Calculated properties

With PBE0-D3(BJ), we obtain for the gas-phase reaction InEt2(hmds) + H2O → InEt(hmds)(OH) + C2H6 (hmds: bis(trimethylsilyl)amido) (remark: not checked against measurements; the barrier from the reactants' complex may be much higher) an activation enthalpy at 298 K (one step, from separated reactants) of 47.0 kJ/mol and an activation entropy at 298 K and 1 bar (one step, from separated reactants) of -162 J/(mol K).

With ωB97M-V//ωB97X-D3(BJ), we obtain for the homogeneous gas reaction in which RhCl(PF3)2 oxidatively adds H2O to afford RhH(OH)Cl(PF3)2 (remark: this method missed its lab check on activation energies) an activation enthalpy at 298 K (from separated reactants, singlet path) of 71.1 kJ/mol.

Calculations on the gas-phase reaction W(NtBu)2(OiPr)2 → W(NtBu)2(OH)(OiPr) + propene with r2SCAN-D4//PBE0-D3(BJ) (remark: not checked against measurements) yield an activation enthalpy at 298 K (one step) of 225.7 kJ/mol.

Calculations on the gas-phase reaction HfI4 + Si(OH)(NH2)3 → Hf(OSi(NH2)3)I3 + HI (second reactant: a molecular model of a silanol on nitride; surface modeled: silicon nitride) with PBE0-D3(BJ)//ωB97X-D3(BJ) (remark: not checked against measurements; another of the model's groups binds in the highest saddle, which may lie too low) yield an activation enthalpy at 298 K (from separated reactants, singlet path) of -50.6 kJ/mol.

Calculations on the gas-phase reaction Te(NHtBu)2 → Te(NH2)(NHtBu) + Me2C=CH2 with CCSD(T)//PBE0-D3(BJ) (remark: not checked against measurements) yield an activation enthalpy at 298 K (one step) of 266.2 kJ/mol.

Calculations on the silylation channel of the gas-phase Rh(CH2CHCH2)3 + SiHCl3 reaction leading to Rh(CH2CHCH2)2(SiCl3) + CH3CHCH2 with PBE0-D3(BJ)//ωB97X-D3(BJ) (remark: not checked against measurements) yield an activation enthalpy at 298 K (from separated reactants, singlet path) of 15.6 kJ/mol.

With PBE0-D3(BJ)//ωB97X-D3(BJ), we obtain for the gas-phase reaction WCl5 + SiH(OSiH3)3 → WHCl4 + SiCl(OSiH3)3 (second reactant: a molecular model of a hydride; surface modeled: silica) (remark: not checked against measurements; strong spin-orbit coupling is left out) an activation enthalpy at 298 K (from separated reactants, doublet path) of 30.1 kJ/mol.

With PW6B95-D3(BJ)//ωB97X-D3(BJ), we obtain for the gas-phase oxygen atom transfer reaction MoI4 + N2O → MoOI4 + N2 (remark: the same calculation in ωB97M-V missed its lab check on activation energies; spin-contaminated) an activation enthalpy at 298 K (from separated reactants, singlet path) of 134.8 kJ/mol.